Task: estimate the mBJ result for ZrYNO₂ in I2₁2₁2₁, orthorhombic.
Answer: conduction-band effective mass 0.69 m₀

Task: estimate the LDA result for BiCa₄S₂Cl in I4/mmm, tetragonal (remark: doubtful: it includes the strain energy of another functional's geometry).
Answer: E_form -1.9 eV/atom

Task: estimate the PBEsol result for ZnAu5P in P4/mmm.
Answer: bulk elastic modulus 142 GPa

Task: estimate the GW (G0W0@r2SCAN) result for C₂₂H₂₄S₂ in P1̄, triclinic.
Answer: calculated minimum direct band gap 4.610 eV